First-principles data

| Crystal | System | Functional | Remark | Normal stress σ at a strain of 18% [GPa] |
|---|---|---|---|---|
| interstitial O at the Σ5 (210)[001] symmetric tilt grain boundary in fcc Cu | one oxygen atom for every 0.14 nm² of grain boundary, elongated normal to it at 0 K with transverse dimensions constrained, 30-site bicrystal of least width 3.6 Å, boundaries separated by 12 Å, strain based on the clean bicrystal's length, positive values tensile | r²SCAN | a rearranged structure's, as it has already given way in part | 10.0 |